N12 run on RhSn2 in #225 finished: B0 = 110 GPa
PET-MAD-S 1.6+D3(BJ) (machine-learned potential) run on strontium hexafluorogermanate (SrGeF6) in #166 finished: B0 = 69 GPa
DFT-PBEsol run on Pb6Se5Te in #12 finished: B0 = 52 GPa
DFT-PBEsol run on C3Ge2Si5 in #119 finished: B0 = 144 GPa
PET-OMAD-S (machine-learned potential) run on SeSnTe3Zn3 in #123 finished: B0 = 54 GPa
DFT-PBEsol run on HfNiPd in #107 finished: B0 = 178 GPa
rVV10 run on FInSe in #12 finished: B0 = 29 GPa
revPBE0 run on HgI6RhTl in #149 finished: B0 = 12 GPa